Computed values

MgCdSe2 in P3m1; PET-OMAD-S (machine-learned potential); volume per atom 27.2 Å³ per atom
Ga2InAs2Sb in I-4m2; optB88-vdW; lowest optical phonon frequency at Γ (imaginary shown as negative) 56.35 cm-1
ScPd3 in Pm-3m, on the lattice of YPd3; PBEsol; compression modulus 108 GPa
rock-salt SrTe in Fm-3m, -0.8% biaxial strain in the (001) plane; PBEsol; lowest optical phonon frequency at Γ (imaginary shown as negative) 116.5 cm-1; orientation-averaged phonon thermal conductivity at room temperature 10.04 W/(m·K); lattice contribution to the thermal conductivity normal to the c axis at room temperature 10.53 W/(m·K); κph ∥ c at room temperature 9.056 W/(m·K); isotopically pure lattice thermal conductivity κ_pure at room temperature, averaged over x, y and z 10.35 W/(m·K)